Simulation summary

According to GFN1-xTB (tight binding), Pd in Fm-3m (-3% biaxial strain in the (001) plane) has an energy relative to the unstrained structure of 0.694 meV atom⁻¹ and a direction-averaged in-plane stress σip (positive for tension) of -1.565 GPa.
At the DFT-PBEsol level, Sc2PC2 in I4/mmm shows a lowest Γ-point phonon frequency excluding acoustic modes (imaginary reported as negative) of -245.6 cm-1.
According to DFT-PBEsol, C14 Os2Y in P63/mmc has a mean density of states in a window of roughly ±0.4 eV centred on EF of 0.927 states/eV per atom.
At the DFT-PBEsol level, orthorhombic ordered Mg0.75Zn0.25F2 in Immm shows a G_Hill of 46.71 GPa, a VRH-averaged elastic modulus E of 121.9 GPa, a highest Γ-point phonon frequency of the simulation cell of 513.2 cm-1, a ΔE_mix vs. P42/mnm MgF2 and P42/mnm ZnF2 of 1.334 meV atom⁻¹, a Poisson's ratio from the Hill-averaged bulk and shear moduli of 0.305 and a polycrystalline longitudinal sound velocity of 6.775 km s⁻¹.
According to DFT-PBEsol, trigonal VTiCN in P3m1 has a volume of 9 Å³/atom.
According to PET-OMAD-S (machine-learned potential), rhombohedral VTaTiC2 in R3m has a volume of 11 Å³/atom.
At the DFT-PBEsol level, RuO2 in P42/mnm (+0.75% uniaxial strain along [110]) shows a mean density of states in a window of roughly ±0.2 eV centred on EF of 0.580 states/eV per atom, a direction-averaged Drude plasma frequency of 3.659 eV, a ⟨ρλ⟩ (orientational average) of 11.53 10⁻¹⁶ Ω m², an energy relative to the unstrained structure of 0.814 meV atom⁻¹ and a σ_uniaxial (tensile > 0) of 3.264 GPa. In experiments on unstrained RuO2 (P42/mnm), the plasma energy is 5.22 eV (Drude term of Drude-Lorentz fit, bulk).
At the DFT-PBEsol level, tetragonal Al5TaNbTi in P4/mmm shows a volume of 16 Å³/atom.